compound, functional, remark, result
Os(0001) in contact with In2O3(01−12) (corundum type), r²SCAN+rVV10 with HSE06 band edges, -, electron barrier -0.03 eV
a-Ba0.6Si0.4O1.2N0.13/GaSb stack, dielectric-dependent PBE0, a learned potential made the glass; this method failed its lab check, calculated insulator gap 5.182 eV
Pnnm NiSb2(010) on I41/amd TiO2(101), r²SCAN+rVV10, -, shortest distance across 3.12 Å; interface dipole -0.69 eV
orthorhombic La2TiO5(001) on top of tetragonal Si3Ge(112) [diamond structure (110)], r²SCAN+rVV10, -, work of separation 1.82 J/m²; shortest distance across 1.67 Å; interface dipole -2.62 eV
tetragonal Zr3GeO8(001) on top of α-Ta(100), r²SCAN+rVV10, this method missed its lab check, static permittivity of the film's bulk crystal along the normal 15.7; electronic permittivity of the film's bulk crystal along the normal 4.56
tetragonal SrHBr(001) with a hexagonal LaGa2(10-12) overlayer, r²SCAN+rVV10 with HSE06 band edges, this method failed a lab check: a barrier's change between two metals on one substrate, electron barrier 0.67 eV; hole barrier 4.10 eV
orthorhombic TiSi(210) on top of orthorhombic AlGaN2(010) [wurtzite (10-10)], r²SCAN+rVV10, this method failed a lab check: work of separation, work of separation 2.11 J/m²
Al0.125Ga0.875As0.5Sb0.5/In0.625Al0.0625Ga0.3125As interface grown on InP(001), HSE06 with spin–orbit coupling, -, hole barrier from the first layer into the second 0.318 eV; calculated second layer's gap 0.630 eV